We ran DFT-r2SCAN on an O atom (bonded to 1 In, 1 Ga and 1 Zn; 3.92 Å from the defect) at interstitial H (charge +1; as a hydroxyl; nearest metals Zn at 2.5 Å, In at 2.6 Å, Zn at 2.6 Å, In at 2.8 Å and In at 3.0 Å) in a-InGaZnO₄ at a low density of 4.75 g/cm³ (remark: such values missed their lab check; a learned potential made the glass) and found that its quadrupole coupling C_Q of ¹⁷O is 3.76 MHz and its field-gradient asymmetry η is 0.86.